crystal	symmetry	theory	E_form [eV per atom]
BaPbZn	P6_3/mmc	vdW-DF3-opt2	-0.5
HfRh2Sc	Fm-3m	r²SCAN	-1.0